Computed values

r2SCAN+D3(BJ)-ATM run on GaAl2PSb2 in Cm, (010) surface, 4.2 Å film finished: ionization potential (IP) = 5.48 eV
PBEsol+D3 run on rhombohedral Sn3TeSe8 in R-3m, free-standing 2D crystal, layer number N = 1 finished: ionization potential (IP) = 5.54 eV
HSE06+D3(BJ) run on monoclinic V2MgO2F8 in C2/m, free-standing 2D crystal, N = 3 layers finished: ionization potential (IP) = 11.15 eV
r2SCAN+D3(BJ)-ATM run on monoclinic GaIn2ScN4 in Cm, (010) surface, film 6.4 angstroms in thickness finished: ionization potential (IP) = 4.54 eV